First-principles data

vdW-DF predicts that aluminum niobate (space group P-4m2) (at a pressure of 20 GPa) (remark: doubtful) has a reciprocal of the direction-averaged inverse hole effective mass of 1.134 m_e.
LDA predicts that hafnium tetrachloride (space group P2/c) (remark: doubtful) has a reciprocal of the direction-averaged inverse hole effective mass of 1.259 m_e.
r2SCAN+D3(BJ) predicts that Mg1 O8 Zn7 (space group Pm) (+1.6% strain applied along the [010] axis) has a reciprocal of the direction-averaged inverse hole effective mass of 0.669 m_e.
PBE predicts that Mg3Zn5O8 (space group Pm) (remark: doubtful: the differences between the cells may be largely numerical noise or rounding) has a reciprocal of the direction-averaged inverse hole effective mass of 0.765 m_e.
LDA predicts that zirconium tetrafluoride (space group P2/c) (remark: doubtful) has a reciprocal of the direction-averaged inverse hole effective mass of 4.486 m_e.
PBEsol+D3 predicts that β-silicon carbide (biaxially strained by +1.5% in the (001) plane) has a reciprocal of the direction-averaged inverse hole effective mass of 0.517 m_e, an E_strained − E_unstrained of 6.189 meV atom⁻¹ and an average in-plane stress (tensile positive) of 6.199 GPa. In experiments on unstrained SiC (3C, F-43m), the hole mass is 0.45 m_e.
LAK predicts that Al1 Lu1 O6 Sc2 (space group P-6m2) (at a pressure of 3 GPa) has a reciprocal of the direction-averaged inverse hole effective mass of 1.262 m_e.
PBE gives Ga1 In1 Sc2 Se6 (space group R3) (remark: doubtful) a reciprocal of the direction-averaged inverse hole effective mass of 0.672 m_e.
LDA predicts that Ge1 Hf2 O8 Sn1 (space group Cm) (remark: doubtful) has a reciprocal of the direction-averaged inverse hole effective mass of 4.827 m_e.
LDA gives Al4 As1 Ga1 P4 (space group R3m) (at a pressure of 8 GPa) a reciprocal of the direction-averaged inverse hole effective mass of 0.332 m_e.
LDA predicts that AgH4YO4 (space group P2/m) (remark: doubtful) has a reciprocal of the direction-averaged inverse hole effective mass of 2.254 m_e.
TASK predicts that Cu1 K2 Sb1 (space group Cmcm) (+2% biaxial (001) strain at constant perpendicular cell length) has a reciprocal of the direction-averaged inverse hole effective mass of 1.893 m_e.
RPBE gives Hf1 Li1 O6 Sc1 Zr1 (space group I-4) a reciprocal of the direction-averaged inverse hole effective mass of 1.292 m_e.
PBEsol predicts that scandium aluminate (space group R32) (remark: doubtful) has a reciprocal of the direction-averaged inverse hole effective mass of 1.767 m_e.
LDA predicts that Ge2 Sb1 Sc1 Te5 (space group P3m1) has a reciprocal of the direction-averaged inverse hole effective mass of 0.148 m_e.
r2SCAN gives Cd4 Cs1 P3 (space group R-3m) a reciprocal of the direction-averaged inverse hole effective mass of 0.150 m_e, a G_VRH of 24.15 GPa, a modulus of elasticity (Hill average) of 61.30 GPa, a c11 of 89.95 GPa and a c12 of 35.78 GPa.
r2SCAN+D4 predicts that Th2CeO6 (space group Immm) (remark: doubtful) has a reciprocal of the direction-averaged inverse hole effective mass of 1.283 m_e.
PBEsol predicts that cubic perovskite cesium tin chloride has a reciprocal of the direction-averaged inverse hole effective mass of 0.053 m_e, a G_VRH of 10.92 GPa, a modulus of elasticity (Hill average) of 28.75 GPa, a c11 of 60.15 GPa and a c12 of 9.14 GPa.
PBE predicts that wurtzite GaP (space group P63mc) (+1.6% biaxial strain in the (10-10) plane, other dimensions held) has a reciprocal of the direction-averaged inverse hole effective mass of 0.221 m_e, an E_strained − E_unstrained of 5.733 meV atom⁻¹ and an average in-plane stress (tensile positive) of 2.854 GPa. Experiment gives unstrained GaP (zincblende, F-43m) a hole mass of 0.5 m_e (300 K).
r2SCAN+D3(BJ) gives S3 Se4 Te1 W4 (space group Cm) (+1.6% strain applied along the [010] axis) a reciprocal of the direction-averaged inverse hole effective mass of 0.804 m_e, an E_strained − E_unstrained of 3.042 meV atom⁻¹ and an applied uniaxial stress (σ > 0 for tension) of 3.014 GPa.
PBE gives AuAg5Cl6 (space group R3) a reciprocal of the direction-averaged inverse hole effective mass of 1.042 m_e.
vdW-DF-cx predicts that Hf1 N3 P1 (space group Amm2) (remark: doubtful) has a reciprocal of the direction-averaged inverse hole effective mass of 0.854 m_e.
r2SCAN gives scheelite SrWO4 (space group I41/a) (-4.5% biaxial strain in the (001) plane, other dimensions held) a reciprocal of the direction-averaged inverse hole effective mass of 2.118 m_e, an E_strained − E_unstrained of 43.37 meV atom⁻¹ and an average in-plane stress (tensile positive) of -11.38 GPa.
LDA predicts that Mg2GeO4 (space group Fd-3m) has a reciprocal of the direction-averaged inverse hole effective mass of 0.887 m_e.
GLLB-SC gives CsCu2Br3 (space group Cmcm) (+1% uniaxial strain along [010]) a reciprocal of the direction-averaged inverse hole effective mass of 1.640 m_e.
r2SCAN+D3(BJ) gives β-tetraphosphorus pentasulfide (remark: doubtful) a reciprocal of the direction-averaged inverse hole effective mass of 1.545 m_e.
PBE predicts that B1 Ga1 In2 N4 (space group Cm) (at a pressure of 4 GPa) has a reciprocal of the direction-averaged inverse hole effective mass of 0.209 m_e.
PBE gives Li1 Na1 S2 (space group P63/mmc) (-1.6% strain applied along the [1-100] axis) a reciprocal of the direction-averaged inverse hole effective mass of 0.708 m_e.
PBE+U predicts that zirconium germanate (space group Cmmm) has a reciprocal of the direction-averaged inverse hole effective mass of 1.776 m_e.
PBEsol+D3(BJ) predicts that Au6 Cs4 S5 (space group P31m) (biaxially strained by +3% in the (0001) plane) (remark: doubtful: it relaxed to a cell whose proportions differ from the given one's by over 8%) has a reciprocal of the direction-averaged inverse hole effective mass of 1.329 m_e, an E_strained − E_unstrained of 6.010 meV atom⁻¹ and an average in-plane stress (tensile positive) of 1.142 GPa.
PBEsol gives aluminum tantalate (space group C2/m) (-1.5% strain applied along the [010] axis) a reciprocal of the direction-averaged inverse hole effective mass of 2.594 m_e, an E_strained − E_unstrained of 2.645 meV atom⁻¹ and an applied uniaxial stress (σ > 0 for tension) of -4.559 GPa.
LDA predicts that KBaZrNbO6 (space group F-43m) has a reciprocal of the direction-averaged inverse hole effective mass of 1.328 m_e.